First-principles data

RbKO₈Br₂ in R3m / DFT-LDA / electron effective mass: 0.51 m_e
LiAsO2 in P4mm / DFT (PBE) / electron effective mass: 0.53 m_e